- Ir(PF3)4_ads on iridium (111): optB88-vdW//rev-vdW-DF2 (remark: the same calculation in rev-vdW-DF2 missed its lab check; some starts fell apart, so it may be short-lived) ΔE_form (ref. Ir(s), HF(g), PH3(g), H2(g)) -9.38 eV
- a-InGaZnO4 obtained at a quenching rate of 3 K ps⁻¹, Ga atom (bonded to 4 O; 3.54 Å from the defect) at interstitial H (charge -1; as a hydroxyl; nearest metals Ga at 2.4 Å, Ga at 2.5 Å, Zn at 2.5 Å, Ga at 2.6 Å and In at 2.7 Å): r2SCAN (remark: not checked against measurements; a learned potential made the glass; metals trap two of the electrons, and in HSE06 such forms are almost never as stable as charge +1; includes a lasting rearrangement of the glass; without the cell's charged background, about 0.2 eV higher per unit of positive charge; with the core hole its sign may differ) initial-state Ga 1s core-level binding energy shift relative to the Ga average in the defect-free film -0.01 eV, Ga 1s binding energy shift without final-state effects, relative to the same atom in the absence of the defect -0.02 eV